| formula | case | theory | remark | result |
|---|---|---|---|---|
| perovskite BaTiO3 | (001) film at -2% biaxial strain, space group P4mm | GGA-PBEsol | not checked against measurements | lowest Γ-point optical phonon frequency (20-atom cell, no LO-TO splitting) 92 cm-1; Gamma-point frequency of the top optical branch (20-atom cell, nonanalytic term omitted) 782 cm-1 |
| (Zn, Ta) co-doped SrTiO3 perovskite (1 Zn and 2 Ta on Ti sites per 8 f.u.) | relaxed to zero stress, lowest-energy configuration sampled, SG P1 | GGA-PBEsol | not checked against measurements | lowest Γ-point optical phonon frequency (40-atom cell, no LO-TO splitting) 29 cm-1; Gamma-point frequency of the top optical branch (40-atom cell, nonanalytic term omitted) 842 cm-1 |
| 8-formula-unit anatase TiO2 cell containing 2 In_Ti and 1 oxygen vacancy (V_O) | relaxed to zero stress, lowest-energy configuration sampled, SG P1 | GGA-PBEsol | not checked against measurements; the anatase cell is probably only metastable; the anatase cell is partly reconstructed | lowest Γ-point optical phonon frequency (23-atom cell, no LO-TO splitting) 69 cm-1; Gamma-point frequency of the top optical branch (23-atom cell, nonanalytic term omitted) 948 cm-1 |
| rutile TiO2 with 2 Ti replaced by Al and 1 oxygen vacancy in a supercell of 8 formula units | lowest-energy configuration found, (101) film coherently strained to MoO2, space group P1 | GGA-PBEsol | not checked against measurements | lowest Γ-point optical phonon frequency (23-atom cell, no LO-TO splitting) 69 cm-1; Gamma-point frequency of the top optical branch (23-atom cell, nonanalytic term omitted) 844 cm-1 |
| anatase TiO2 supercell of 8 formula units with 1 Y substituting for Ti and 1 F for O | relaxed to zero stress, lowest-energy configuration sampled, SG P1 | GGA-PBEsol | not checked against measurements; functionals give different space groups | lowest Γ-point optical phonon frequency (24-atom cell, no LO-TO splitting) 28 cm-1; Gamma-point frequency of the top optical branch (24-atom cell, nonanalytic term omitted) 811 cm-1 |
| 8-formula-unit SrTiO3 perovskite supercell with 7 Ba substituted for Sr | stress-free R3m structure, one SQS configuration | GGA-PBEsol | not checked against measurements | lowest Γ-point optical phonon frequency (40-atom cell, no LO-TO splitting) 97 cm-1; Gamma-point frequency of the top optical branch (40-atom cell, nonanalytic term omitted) 775 cm-1 |
| Ruddlesden-Popper Ca2TiO4 | (001) film at 0% biaxial strain, space group Pbca | GGA-PBEsol | not checked against measurements | lowest Γ-point optical phonon frequency (28-atom cell, no LO-TO splitting) 91 cm-1; Gamma-point frequency of the top optical branch (28-atom cell, nonanalytic term omitted) 790 cm-1 |
| Zr-substituted Ruddlesden-Popper Sr2TiO4 (2 Zr on Ti sites per 4 f.u.) | stress-free P21/c cell, most stable atomic arrangement found | GGA-PBEsol | not checked against measurements | lowest Γ-point optical phonon frequency (28-atom cell, no LO-TO splitting) 65 cm-1; Gamma-point frequency of the top optical branch (28-atom cell, nonanalytic term omitted) 801 cm-1 |
| perovskite-phase CaTiO3 | (001) film clamped to the lattice of SrMoO3, space group Pmn21 | GGA-PBEsol | not checked against measurements | lowest Γ-point optical phonon frequency (20-atom cell, no LO-TO splitting) 105 cm-1; Gamma-point frequency of the top optical branch (20-atom cell, nonanalytic term omitted) 786 cm-1 |
| rutile TiO2 with 2 Ti replaced by Al and 1 oxygen vacancy in a supercell of 16 formula units | lowest arrangement found, (110) film strained 50% of the way to the lattice of MoO2, space group Cm | GGA-PBEsol | not checked against measurements; the rutile cell can't hold a distortion that may lower it; for one orientation of the dopants | lowest Γ-point optical phonon frequency (47-atom cell, no LO-TO splitting) 59 cm-1; Gamma-point frequency of the top optical branch (47-atom cell, nonanalytic term omitted) 885 cm-1 |
| anatase TiO2:Ga,Ta (3 Ga and 3 Ta at Ti sites, 8-formula-unit cell) | single SQS, zero stress, space group P1 | GGA-PBEsol | not checked against measurements | lowest Γ-point optical phonon frequency (24-atom cell, no LO-TO splitting) 47 cm-1; Gamma-point frequency of the top optical branch (24-atom cell, nonanalytic term omitted) 928 cm-1 |
| anatase TiO2 with 1 Mg for Ti and 1 O vacancy in 12 formula units | lowest arrangement found, stress-free, space group P1 | GGA-PBEsol | not checked against measurements | lowest Γ-point optical phonon frequency (35-atom cell, no LO-TO splitting) 76 cm-1; Gamma-point frequency of the top optical branch (35-atom cell, nonanalytic term omitted) 900 cm-1 |
| TiO2 in its rutile form | (101) film strained by 25% of its lattice mismatch with WO2, P1 phase | GGA-PBEsol | not checked against measurements; its symmetry isn't settled | lowest Γ-point optical phonon frequency (24-atom cell, no LO-TO splitting) 14 cm-1; Gamma-point frequency of the top optical branch (24-atom cell, nonanalytic term omitted) 781 cm-1 |
| anatase TiO2 with 1 Zr for Ti in 8 formula units | (101) film at -2% biaxial strain, space group Cm | GGA-PBEsol | not checked against measurements | lowest Γ-point optical phonon frequency (24-atom cell, no LO-TO splitting) 56 cm-1; Gamma-point frequency of the top optical branch (24-atom cell, nonanalytic term omitted) 844 cm-1 |
| TiO2:Al,H (rutile, 1 Al_Ti + 1 H_i in 8 f.u.) | lowest-energy configuration found, (001) film under -2% biaxial strain, space group P1 | GGA-PBEsol | not checked against measurements | lowest Γ-point optical phonon frequency (25-atom cell, no LO-TO splitting) 37 cm-1; Gamma-point frequency of the top optical branch (25-atom cell, nonanalytic term omitted) 3097 cm-1 |
| anatase TiO2:Ga,Sb (4 Ga and 4 Sb at Ti sites, 8-formula-unit cell) | stress-free P2/c cell, most stable atomic arrangement found | GGA-PBEsol | not checked against measurements | lowest Γ-point optical phonon frequency (24-atom cell, no LO-TO splitting) 67 cm-1; Gamma-point frequency of the top optical branch (24-atom cell, nonanalytic term omitted) 785 cm-1 |